[DFT (r2SCAN)] tetragonal Mn-Pd-In compound Mn2Pd9In (space group P4/mmm): shear modulus G = 51.2 GPa, modulus of elasticity = 139 GPa, Poisson's coefficient ν = 0.36, calculated density = 10.8 g/cm³, K = 161 GPa, Ranganathan–Ostoja-Starzewski anisotropy index = 1.4
[DFT (r2SCAN)] CoNi2Pd (space group R3m): unsigned quadrupole coupling constant (QCC) of Pd = 19.8 MHz, position of the highest-frequency peak in the palladium NQR spectrum = 5.94 MHz
[DFT (r2SCAN)] monoclinic Cr-Rh-Ir compound CrRh6Ir2 (space group C2/m): maximum integrated spin magnetization within an atomic sphere = 2.45 Bohr magnetons
[DFT (r2SCAN)] monoclinic sodium tin oxide Na2SnO3 (space group C2/m): density of states effective mass for electrons = 0.35 m0, CB effective density of states at 300 K = 5.2e+18 cm^-3, energy separation to the next conduction band = 3.84 eV, hole effective mass mp* = 10 m0, hole density-of-states effective mass = 30 m0, valence-band effective DOS at 300 K = 4.1e+21 cm^-3
[DFT (r2SCAN)] CoNi5Ga6 (space group Immm): cell volume per atom = 11.9 A^3/atom
[DFT (r2SCAN)] Sr3Rh4Pb13 (space group Pm-3n): incompressibility = 62 GPa
[r2SCAN+rVV10] orthorhombic K2RuONI5 (space group Pnma): average Bader charge of K = 0.85 e, average Bader charge of Ru = 0.83 e, average Bader charge of O = -0.40 e, average Bader charge of N = 0.17 e, average Bader charge of I = -0.46 e
[DFT (r2SCAN)] orthorhombic Hf-In compound HfIn2 (space group Cmmm): ρλ figure of merit along the worst transport axis = 32.1 ×10⁻¹⁶ Ω m²
[DFT (r2SCAN)] SrYZn10 (space group Pmmm): DOS at EF = 0.31 per eV per atom
[DFT (r2SCAN)] orthorhombic lanthanum gold silicide La3AuSi3 (space group Imm2): shear modulus G = 40.6 GPa, modulus of elasticity = 103 GPa, Poisson's coefficient ν = 0.27, calculated density = 6.62 g/cm³, K = 75.9 GPa, Ranganathan–Ostoja-Starzewski anisotropy index = 0.24
[DFT (r2SCAN)] hexagonal silver sulfide AgS (space group P6_3/mmc): nearest-neighbour S–S distance = 2.06 angstrom, nearest-neighbour bond length d(Ag–S) = 2.41 angstrom
[DFT (r2SCAN)] tetragonal Hf-Pd-Sn compound Hf2Pd2Sn (space group P4/mbm): cell volume per atom = 18.9 A^3/atom